Computed values

non-crystalline InGaZnO4, In atom (bonded to 5 O and 1 H; to 6 O without the defect; 2.03 Å from the defect) at an O vacancy holding two H (charge 0; as two H on metals; the missing O was bonded to 2 In, 1 Ga and 1 Zn; nearest metals Ga at 2.1 Å, In at 2.2 Å, Zn at 2.3 Å, In at 2.5 Å and Zn at 3.2 Å) / r²SCAN (remark: such values missed their lab check, which had only other elements; a learned potential made the glass) / ¹¹⁵In quadrupole coupling C_Q (eQV_zz/h): 160 MHz / ηQ: 0.77
free pair of neutral phosphorus and osmium atoms, lowest electronic state found, relative to the separate atoms / scalar-relativistic MP2 (remark: not checked against measurements; lacks spin-orbit coupling, which matters here) / pair potential V(r) at r = 1.5 Å: 5.962 eV / pair potential V(r) at r = 1.6 Å: 0.890 eV / pair potential V(r) at r = 1.8 Å: -3.040 eV / pair potential V(r) at r = 2 Å: -4.402 eV
reaction TiCpCl2* → TiCpCl* + Cl* on N/Ti-terminated TiN(100) / harmonic transition-state theory on RPBE//rev-vdW-DF2 / log10(kf/s⁻¹) at 200 °C: 5.3 / log10(kf/s⁻¹) at 300 °C: 6.7 / log10(kf/s⁻¹) at 400 °C: 7.6 / log10 of the site-normalized backward rate constant in s⁻¹ at unit coverages, 300 °C: 9.3
extrinsic stacking fault on (1 1 1) with displacement vector 1/6[1 1 -2] on each of two planes in fcc Rh / LAK + Landauer transport (remark: the same calculation in r2SCAN missed its lab check) / resistance–area product (RA): 0.0658 fΩ m² / mean electron reflection probability: 12.8 % / Landauer G/A: 1.949 ×10¹⁵ S/m²
amorphous 1:3:6 indium-gallium-zinc oxide, Ga atom (bonded to 4 O; 3.85 Å from the defect) at an O vacancy holding one H (charge -1; as H on metal; the missing O was bonded to 2 In, 1 Ga and 1 Zn; nearest metals In at 2.0 Å, Zn at 2.0 Å, Ga at 2.5 Å, In at 2.6 Å and Zn at 3.1 Å) / LAK on r2SCAN geometries (remark: such values missed their lab check; a learned potential made the glass; the structure isn't a minimum in HSE06; metals trap two of the electrons, and in HSE06 such forms are almost never as stable as charge +1; includes a lasting rearrangement of the glass) / C_Q (e²qQ/h) of ⁷¹Ga: 17.2 MHz
MoO2I2 + SiH2Cl2 → MoO2ClI + SiH2ClI TS (ligand exchange, gas phase), singlet path / ωB97X-D3(BJ) / distance between the Mo and I atoms of the bond being broken: 2.72 angstrom / Mayer bond index of the breaking Mo···I bond: 0.79 / distance between the Si and Cl atoms of the bond being broken: 2.29 angstrom / Mayer bond index of the breaking Si···Cl bond: 0.70 / distance between the Mo and Cl atoms of the bond being made: 2.56 angstrom / MBO of the forming Mo–Cl bond: 0.52
Ge (Fd-3m) doped with 1.56 at.% substitutional In (6.8×10²⁰ cm⁻³), periodic array of neutral dopants, at the undoped r2SCAN lattice, no spin-orbit coupling, conduction band edge taken at L / HSE06 on r2SCAN geometries (remark: not checked against measurements) / distance of the Fermi level below the top of the valence band when as many holes are added to the undoped host's rigid bands: 0.322 eV / DOS(EF) of the pristine host under equivalent rigid-band hole doping: 3.4e+21 per eV per cm³
hexagonal La2O3(0001) surface with a hydroxyl density of 10.0 OH/nm², reaction aniline → NHPh* + H* (by N-H scission), 1.20 nm² cell / r2SCAN+rVV10 (remark: the slab has a lower form; the surface has many forms, and lower ones may exist) / Bader charge on the reacting La atom in the transition state: 2.13 e / Bader charge on the reacting O atom in the transition state: -1.32 e / Bader charge on the reacting N atom in the transition state: -1.29 e / Bader charge on the reacting H atom in the transition state: 0.61 e
beta-Si3N4, Mg substitutional on Si, charge -1, Cs symmetry, local vibrational mode: the 3rd highest of 3, mostly of atoms other than the defect's Mg, in a phonon gap / r²SCAN (remark: may lie within the host's longitudinal optical band) / fractional contribution to the kinetic energy of the mode from one nitrogen atom located 2.00 Å from the defect magnesium: 0.62 / modal KE fraction (nearby Si, higher value of 2): 0.10 / fractional contribution of a nearby silicon atom to the kinetic energy of the mode (lesser of 2 such contributions): 0.10 / proportion of the vibrational mode's kinetic energy localised on the magnesium of the defect: 0.05
CHCHCCHCH* decomposition to CHCHCCHC* + H* on the Si termination of C49-TiSi2(021) in the a < c < b cell setting / optB88-vdW//rev-vdW-DF2 (remark: not checked against measurements) / reaction energy at infinite separation of the adsorbed species: 0.29 eV
reaction Ru(Me-amd)* + H* → Ru* + HMe-amd* on Al-terminated RuAl(100), HMe-amd: N,N'-dimethylacetamidine, Me-amd: N,N'-dimethylacetamidinate / RPBE//rev-vdW-DF2 (remark: the saddle is only one stage's, and another may be higher; a lower path, on which other bonds change too, may exist; DFT didn't follow the whole path) / ETS − EIS, with the reactants adsorbed separately as the initial state: 1.43 eV
perovskite phase of CaZrO3, (001) film at +3% biaxial strain, space group Cc, pseudocubic axes a ≤ b, single domain at 0 K and fixed strain / GGA-PBEsol (remark: not checked against measurements; r2SCAN+rVV10 missed a lab check of how strain shifts anatase's soft mode) / induced out-of-plane polarisation at a field of 1 MV/cm, in the softer sense: 1.86 μC/cm² / electrostatic energy density stored at 1 MV/cm in the dielectrically softer direction along the film normal: 0.93 J/cm³
BI3 adsorbed on Mo(110) / rev-vdW-DF2 (remark: this method missed its lab check; some starts fell apart, so it may be short-lived) / ΔE_ads (negative for stable adsorption): -1.53 eV / E_f [HI(g)/BH3(g)/H2(g) reference]: -3.22 eV
the reaction BCl* + H* → HCl* + B* on W(110) / rev-vdW-DF2 (remark: not checked against measurements) / reaction energy at infinite separation of the adsorbed species: 1.81 eV
interstitial H in a stack of monoclinic HfO2(010) sandwiched between W(110) electrodes, 2.0 Å from the electrode's outer plane at interface 1, 9.4×10¹³ per cm² / r²SCAN (remark: one site in one model) / number of electrons the electrode gains from the defect, from Bader analysis: -0.42 / H–W bond length, the shortest bond of the H atom: 1.81 angstrom / net atomic charge of H from Bader analysis: -0.62 e
initially bare Ge(100), with buckled dimers (p(2×2)), after adsorbing 6.3 N per nm², reaction NH3(g) → N(surface) + 3/2 H2(g), 1.28 nm² cell / rev-vdW-DF2//r2SCAN+rVV10 (remark: r2SCAN+rVV10 missed its lab check on metals; a rebuilt layer, which a real surface needn't reach) / average reaction energy from zero to this coverage: 1.01 eV
single Mn atom on freestanding monolayer h-BN with a divacancy / HSE06+rVV10 on r2SCAN+rVV10 geometries (remark: the same calculation in r2SCAN+rVV10 missed its lab check) / Eb at the lowest-energy site, relative to the free atom (positive = bound): 6.74 eV / energy at the top of the pass-through barrier, relative to the atom far from the sheet: -6.70 eV / energy of the lowest-energy site referenced to the adatom on the pristine sheet: -6.56 eV / transition-state energy of through-layer migration, adatom on the pristine layer as reference: -6.52 eV
α-AlF3(01-12), 5c site, reaction Al* + 3 F* + 2 C2H6(g) → Al vacancy + AlF(C2H5)2(g) + 2 HF(g) at a top Al atom (originally bonded to 5 F), 1.92 nm² cell / rev-vdW-DF2//r2SCAN+rVV10 (remark: r2SCAN+rVV10 missed its lab check on which materials etch) / overall reaction energy per atom removed: 8.57 eV
hydroxylated (0001) surface of α-Al2O3 at a bridging OH coverage of 15.3 nm⁻², band of the Hf-O stretch of O bonded to two Al and Hf (mixed with the skeletal bend at Al bonded to six O; Al-O stretch of O bonded to two Al and Hf; one mode per cell) at the reacting site after the step O-HfCl3* + H2O → O-HfCl2(OH)* + HCl (earlier: HfCl4 binds at O-H and loses Cl as HCl), 1.4 nm² cell / GGA-PBEsol (remark: such values missed their lab check in r2SCAN+rVV10; the product may have lower forms) / vibrational frequency in the harmonic approximation: 754 cm⁻¹
scission of CH3N* into CH3* and N* on the (100) face of the δ phase of Ni2Si terminated by Ni (axes b < a < c) / RPBE//rev-vdW-DF2 / intrinsic activation energy of the surface step, from the adsorbed reactant: 1.59 eV
YNi12B6 in R-3m, r2SCAN structure / HSE06 / ρλ along the a axis at constant λ: 15.1 ×10⁻¹⁶ Ω m² / ρλ along the c axis at constant λ: 13.0 ×10⁻¹⁶ Ω m² / product of bulk resistivity and electron mean free path ρ0λ (constant λ, conductivity averaged over directions): 14.3 ×10⁻¹⁶ Ω m²
GaAs(110), with one OH on each top Ga and one H on each top As, etch step *Ga + *OH + HF(g) + HF(g) → *Ga-F + HF(g) + H2O(g) (HF turning OH into H2O, with a second HF as the proton's relay), 1.35 nm² cell / rev-vdW-DF2//r2SCAN+rVV10 (remark: not checked against measurements; the surface is metastable, as it has a lower form) / combined adsorption energy of the two reactant molecules before reaction (negative = exothermic): -1.40 eV / reaction energy from the separated reactants to the separated products: -0.38 eV / reaction energy from the separated reactants to the adsorbed products, before desorption: -1.44 eV / energy to desorb both gaseous products: 1.06 eV
anatase TiO2 with 2 Al for Ti and 2 interstitial Li in 8 formula units, lowest arrangement found, stress-free, space group P-4m2, the ideal anatase cell's axes a ≤ b / GGA-PBEsol (remark: not checked against measurements) / a: 3.782 angstrom / unit-cell edge length b: 3.782 angstrom / unit-cell dimension c: 9.366 angstrom / V/Z: 33.50 Å³
intermediate in the aqueous cleavage of the Si-O bond of SiH(OSiH3)2-OSiH3 (a cluster model of hydrogen silsesquioxane) by water (helped by H3PO4), 3 further explicit waters, etchant at 1 mol/L, associative path; at this point: adduct / ωB97M-V/SMD//B3LYP-D4 / Si-O Wiberg bond order (bond to the leaving group): 0.68 / partial charge on the central Si from IAO population analysis: 1.61 e / leaving-oxygen IAO charge: -0.99 e